Simulation summary

Within r2SCAN+U+rVV10, K3Cu2PdBr9 [P-3m1] is found to have an atomic volume of 26.7 Å3/atom. Within r²SCAN, RaSr2MgSi2O8 [P-3m1] is found to have an atomic volume of 13.4 Å3/atom.